Crystal & Space group & Method & Volume [Å³ per atom] \\
\hline
CaSc₄B₄ON₂ & #164 & r2SCAN & 11.1 \\